DFT results

Formula & Symmetry & Method & Cell volume per atom [Å³ per atom] \\
\hline
TiMo & Pm-3m & DFT-PBEsol & 15.3 \\